DFT results

Q: What does DFT-r2SCAN give for interstitial O paired with F sitting off-centre in the Ru vacancy in Ru in P6_3/mmc, #194 (96-site supercell, 3.32 Å apart, sharing no host neighbours, F beside 3 Ru, O beside 4 Ru)?
A: The relaxation volume difference ΔΩ_rel (pair minus sum of isolated defects) is -0.2 Å3, the max. displacement of a matrix atom is 0.37 Å, the net Bader charge of fluorine is -0.69 e, the minimum F-Ru distance is 2.19 Å, the offset Δr(F) from the lattice site is 0.69 Å and the net Bader charge of oxygen is -0.97 e.

Task: estimate the DFT-r2SCAN result for the Ti_Al + C_i defect complex in RuAl in Pm-3m, #221 (CsCl type structure, 108-site supercell, 1.98 Å apart, sharing no host neighbours, C beside 1 Al and 4 Ru).
Answer: relaxation volume difference ΔΩ_rel (pair minus sum of isolated defects) 0.5 Å3, max. displacement of a matrix atom 0.44 Å, net Bader charge of titanium 1.41 e, minimum Ti-Ru distance 2.44 Å, offset Δr(Ti) from the lattice site 0.47 Å and net Bader charge of carbon -1.33 e